First-principles data

Compound, Case, Theory, Remark, Result
a-InZnO (In:Zn = 2:1), "O atom (bonded to 2 In and 1 Zn at 1.93 to 2.24 Å), non-defective cell, melt-quench realization 2", LAK on r2SCAN geometries, such values missed their lab check; a learned potential made the glass, quadrupole coupling C_Q of ¹⁷O 5.00 MHz
Si dangling-bond defect of the N_2O≡Si type near the interface of Si₄O₅N₂ on Si(001), "4.1 Å into the amorphous Si4O5N2 from interface 1, total charge 0, reaction: Si-F + H2O → Si-OH + HF", RPBE, one path at one site in one model; an end point may not be fully relaxed; not checked against measurements, energy of the initial state relative to the neutral passivated site alone and H2O in the gas 0.44 eV; energy of the transition state relative to the neutral passivated site alone and H2O in the gas 2.12 eV
bare (110)-oriented molybdenum surface, "C atom (bonded to H, 2 C and Co; one of 5 alike) of intact adsorbed CoCp2, adsorbate coverage of 0.89 per nm²", RPBE ΔSCF on r2SCAN+rVV10 geometries, "not checked against measurements; partly dissociated, with a bond stretched by over 18%", "core-level C 1s binding-energy shift (relative to C bonded to 4 H in gaseous CH4, after adding the adsorbate-free surface's work function) -2.05 eV"
monoclinic HfO₂, "N_O-Si_Hf associate, charge +2, spin 1/2, on the O site with 3 Hf at a mean 2.08 Å, about C1 symmetry, nucleus: Hf with 7 O at 2.03 to 2.28 Å, 4.37 Å from the atom with the most spin", PBEsol on HSE06 geometries, the isotropic part lacks core polarization, isotropic ¹⁷⁷Hf hyperfine coupling a 7.23 MHz; axial ¹⁷⁷Hf hyperfine coupling b (A∥ = a + 2b) 0.80 MHz